{"compound": "diffusion of the interstitial C along the coincidence interface of B20 CoSi(001) with Ti-terminated TiN(111)", "system": "matched at 6:15 surface cells, rotated by 0°, TiN strained by 1.5% and -2.4%", "method": "GGA-PBEsol", "remark": "the same calculation in r2SCAN missed its lab check; an idealized interface; not relaxed in its magnetic state; the interface was relaxed in a higher electronic state", "defect formation energy at the boundary minus that of the same defect in bulk CoSi [eV]": -4.03}